Task: estimate the DFT-HSE06 result for WCuO₄ [P1̄, no. 2].
Answer: calculated minimum direct band gap 3.84 eV and calculated band gap in the presence of spin-orbit coupling 3.68 eV
In the lab, it shows a band gap of 2.3 eV.

Q: What does DFT-r2SCAN give for AlRh₆Cr₅ [Immm, no. 71]?
A: The average volume per atom is 13.6 A^3/atom.

Task: estimate the r2SCAN+rVV10 result for SnCa₂Te₃ [P3̄m1, no. 164].
Answer: in-plane (ab) electron effective mass 0.38 m₀ and effective electron mass in the c direction 0.63 m₀

Task: estimate the DFT-r2SCAN result for Sr2Zn2Si3 [Cmcm].
Answer: resistivity–mean free path product along the worst axis 101 ×10⁻¹⁶ Ω m²

Q: What does DFT-r2SCAN give for Al₅Ni₂Zr₄ [P2/m, no. 10]?
A: The avg. Bader charge (Zr) is 1.27 e, the avg. Bader charge (Ni) is -1.62 e and the avg. Bader charge (Al) is -0.37 e.

Task: estimate the DFT-r2SCAN result for cubic perovskite BaLiH₃.
Answer: conduction-band effective mass 0.43 m₀

Q: What does DFT-r2SCAN give for Co₄Hf₃Ge₂Si₂ [Immm, no. 71]?
A: The K0 is 180 GPa.

Task: estimate the DFT-r2SCAN result for MgY₄ [I4/mmm, no. 139].
Answer: C11 69.5 GPa, C12 15.8 GPa, C13 35.7 GPa, C33 52.1 GPa, C44 42.4 GPa and C66 23.9 GPa